DFT results

AM05 run on C3ClN [#11], at 3 GPa finished: computed VBM–CBM gap = 3.4 eV
MACE-MPA-0 (machine-learned potential) run on Ag2Cr2TiSe6 [P-31m] finished: incompressibility = 57 GPa
GGA-PBEsol run on ordered In0.5Al0.5As0.5Sb0.5 [#59] finished: volume per atom = 22 Å3/atom
SOGGA11 run on MnIrCoSn [#216] finished: volume per atom = 15 Å3/atom
vdW-DF-cx run on Mo2NiCo [#123] (remark: doubtful) finished: D(E) averaged from about 0.2 eV below to about 0.2 eV above EF = 0.888 states/eV per atom, Fermi-surface average of vF = 3.309 10⁵ m/s
EV93 run on InGa3Al2As2Sb4 [#1], +1% uniaxial strain along [010] finished: computed direct band gap = 0.616 eV
GGA-PBEsol run on Sc2Ag [I4/mmm] finished: D(E) averaged from about 0.2 eV below to about 0.2 eV above EF = 1.903 states/eV per atom, Fermi-surface average of vF = 1.952 10⁵ m/s
r²SCAN run on RbAgF6 [R-3] (remark: doubtful: two programs disagree under PBEsol) finished: electron effective mass = 5.17 m₀
rMS-RPBEl run on SiSn [F-43m], -0.75% biaxial strain in the (111) plane finished: hole effective mass (harmonic mean over directions) = 0.117 m₀, energy difference ΔE with respect to the unstrained lattice = 1.570 meV atom⁻¹, mean in-plane stress (negative in compression) = -1.142 GPa
r²SCAN run on Cr3Hf2Ta3C8 [#10], +3% uniaxial strain along [001] (remark: doubtful) finished: D(E) averaged from about 0.4 eV below to about 0.4 eV above EF = 0.342 states/eV per atom, electron spin polarization in an energy window around EF = 6.17 %, maximum site-projected spin moment = 2.254 μB
GGA-PBEsol run on Ba2BiBr [R-3m], on the lattice of Ba2BiI finished: Voigt–Reuss–Hill shear modulus = 9.10 GPa, Hill-averaged Young's modulus = 22.73 GPa, C11 = 32.62 GPa, C12 = 11.41 GPa, C13 = 8.40 GPa
r2SCAN+D3(BJ) run on triclinic rubrene (C42H28) [P-1] (remark: doubtful: the cell isn't fully relaxed) finished: electron effective mass = 4.70 m₀
PET-OMat-S (machine-learned potential) run on GdY2Ag3In3 [#38], +1% biaxial strain in the (001) plane finished: volume per atom = 24 Å3/atom
r²SCAN run on NbCo4Ag5 [#123] (remark: doubtful: it includes the strain energy of another functional's geometry) finished: ΔHf = 0.4 eV per atom
SCAN run on K2Li2HfSe4 [#12] finished: ΔHf = -1.5 eV per atom
r²SCAN run on MnCo6 [C2/m] finished: computed VBM–CBM gap = 0.0 eV